| Compound | Symmetry | System | Functional | Remark | Result |
|---|---|---|---|---|---|
| Al5PAsSb3 | Imm2 | (010) surface, 8.4 Å film | HSE12 | - | IP 5.38 eV |
| LaLi4O8Sb3 | I4mm | - | hybrid DFT (HSE06) | doubtful: the cell and its end members may not have kept one structure | mixing energy relative to LiLaO2 and LiSbO2 in the P4/nmm structure 24.00 meV per atom |
| Cd2SSe | I4_1/amd | (110) surface plane, 3.9 Å film | DFT (PBEsol) | - | IP 5.29 eV |
| Cl4Cu2Zn | I-42m | - | DFT (PBEsol) | - | calculated lowest direct bandgap 1.302 eV |
| FeIr4P3Y2 | C222 | Au_Ir (site 2 of 3), 1 in 12 | DFT (r2SCAN) | - | near-Fermi-level density of states (DOS, window half-width ≈ 0.4 eV) 0.333 states/eV per atom; degree of spin polarisation around E_F 4.34 %; net spin magnetisation per cell 8.092 Bohr magnetons; maximum site-projected spin moment 2.821 Bohr magnetons |
| LuNaRhSb | Imm2 | - | DFT (r2SCAN) | - | V/N 18.9 Å³ per atom |
| MgInSnBi | - | (110) film, about 7 Å thick (on the ordered crystal's own axes), with Tl for the outermost In | vdW-DF3-opt1 | doubtful | near-Fermi-level density of states (DOS, window half-width ≈ 0.2 eV) 0.517 states/eV per atom |
| C5Ta2Ti8 | P-1 | neutral V_Ta, 30-atom cell | DFT (r2SCAN) | - | average outward relaxation of the first-neighbor shell around the defect 0.031 Å; maximum change in position of a host atom 0.126 Å |
| InO3Sb | - | Ge_In in a sheet, 1 in 6 | WC | - | energy of substitution 1.61 eV |
| CdO5SiSn | C2/c | neutral V_Cd, 48-atom cell | DFT-LDA | - | calculated widest gap in the density of states around E_F 2.235 eV; calculated gap between the highest occupied and lowest unoccupied levels 0.049 eV |
| CdAlAsSe | R3m | (11-20) surface, 4.1 Å film | LAK | - | calculated lowest direct bandgap 2.745 eV |
| Ca6O8V | I4/mmm | neutral Ca_i, 30-atom cell | DFT (r2SCAN) | doubtful: the average over energy may be far from the value at the Fermi level itself, and can even change the other way | near-Fermi-level density of states (DOS, window half-width ≈ 0.4 eV) 0.158 states/eV per atom |